{"formula": "C6Al2Cl10N2Te4", "sg": "P-1, no. 2", "xc": "vdW-DF3-opt2", "remark": "doubtful: it includes the strain energy of another functional's geometry", "formation energy from the elements [eV atom⁻¹]": -0.5}
{"formula": "Au3AgSn4", "sg": "R3", "xc": "DFT (PBEsol)", "formation energy from the elements [eV atom⁻¹]": -0.1}
{"formula": "Cu-Au-Al compound Cu5Au2Al", "sg": "I4/mmm, no. 139", "case": "constrained to the Cu5Zn2Al lattice", "xc": "r2SCAN meta-GGA", "bulk modulus B_0 [GPa]": 236}
{"formula": "Fe2Pd3Pt3", "sg": "Fmmm", "xc": "r2SCAN meta-GGA", "magnetic moment [μ_B/atom]": 0.0}